First-principles data

When hexagonal TaNiSi (101̄0) in P6̄2m (5.3 Å thick layer) is calculated with HSE06 hybrid DFT (remark: doubtful: it includes the strain energy of another functional's geometry), the surface energy is 3.0 J/m². When orthorhombic Hf₂NiC (110) in Cmcm (13.1 Å thick layer) is calculated with HISS (remark: doubtful: it includes the strain energy of another functional's geometry), the surface energy is 2.9 J/m².